crystal  symmetry  case  functional  minimum O-N distance [Å]  minimum O-Ta distance [Å]  distance between the O atom and the closest N site of the perfect lattice [Å]  O jump distance [Å]
TaN  P-6m2  O migration by the interstitial mechanism, at the highest saddle for diffusion in three dimensions, O next to 1 N and 3 Ta  DFT-r2SCAN  1.67  1.91  1.06  1.78